- Bi2AlSe2BrCl4 in #2: r2SCAN+rVV10 shifted to the HSE06 gap computed absorption threshold measured from the band-gap energy 0.52 eV, direct-transition absorption onset at α = 10 × 10⁴ cm⁻¹ 3.07 eV, α_dir(589 nm) 0.00 per μm, ideal solar cell efficiency for a 0.5 μm thick absorber with direct absorption only 10.9 %
- BaCmAgPo3 in #63: r2SCAN+rVV10 size of the spin moment μS per curium atom with spin-orbit interaction included 6.70 Bohr magnetons
- Mg2Ni3Al in #194: r2SCAN unscreened Drude plasma energy 4.73 eV, smallest principal value of unscreened ħω_p 3.73 eV, lowest plasmon excitation energy 14.48 eV, LSPR quality factor −ε′/ε″ (λ = 633 nm) 0.54, total solar absorptance of an opaque surface 36 %, visible light transmittance of a 10 nm film 31 %
- MnNi3Zn4 in #71: r2SCAN reflectivity for light of wavelength 450 nm 50 %, reflectivity for light of wavelength 550 nm 57 %, reflectivity for light of wavelength 633 nm 65 %, reflectivity for light of wavelength 650 nm 65 %